DFT results

Within PET-OMat-S (machine-learned potential), HgInPS (R3m) (on the lattice of HgInPSe) is found to have a single-crystal elastic constant C44 of 20.22 GPa, a Poisson's ratio (Hill) of 0.246, a longitudinal wave speed c$_{L}$ in a polycrystal of 3.530 km s⁻¹, a shear sound speed (polycrystalline) of 2.048 km s⁻¹ and a θ$_{D}$ from elastic constants of 221.9 K.

CaCu$_{2}$O$_{2}$ (I4$_{1}$/amd) was studied in GW (G0W0 from r2SCAN), where its calculated E$_{g}$^dir equals 1.912 eV.

Zn6S2Te3Se (P1) (at 4 GPa) was studied in GLLB-SC, where its harmonic average of the effective mass of holes over crystal directions equals 0.333 m_0.

Within vdW-DF, SiGe4C3 (I-42m) (+4.5% biaxial strain in the (100) plane) is found to have an energy relative to the unstrained structure of 41.86 meV/atom and a mean biaxial stress (tension positive) of 8.861 GPa.